Computed values

| compound | case | functional | remark | smallest bond length d(Pt–Pt) [Å] | length of the longest platinum–platinum bond [Å] | r(Pt_surf–O_ads) [Å] |
|---|---|---|---|---|---|---|
| bare (111)-oriented platinum surface | surface Pt atom (bonded to 9 Pt, and to O of the adsorbate; 0.1 Å above the adsorbate-free surface's top heavy atom) beside intact adsorbed MoO2Cl2, adsorbed at an areal density of 0.94/nm² | r2SCAN+rVV10 | partly dissociated, with a bond stretched by over 18% | 2.73 | 2.91 | 2.09 |